Within DFT (r2SCAN), K2AgPtO4 (No. 65) is found to have a mass density of 6.32 g/cc, an E_hull (compound itself excluded from the hull) of 17 meV/atom, a cohesive energy of 3.67 eV/atom and a Fermi-level density of states of 0.10 per eV per atom.

KCu3Si4O12 (No. 12) was studied in DFT (r2SCAN), where its mass density equals 3.74 g/cc, its cohesive energy equals 5.45 eV/atom and its Fermi-level density of states equals 0.206 per eV per atom.

Within hybrid DFT (HSE06), Sb2O3 (No. 36) is found to have a calculated minimum direct band gap of 3.85 eV and a bandgap calculated with spin–orbit coupling (SOC) of 3.84 eV. In the lab, Sb2O3 (orthorhombic, Pccn) shows an optical gap of 3.3 eV. In the lab, Sb2O3 (phase not stated) shows a band gap of 4.2 eV.

Within r2SCAN+U, LiNiScAsO6 (No. 146) is found to have a mass density of 4.75 g/cc.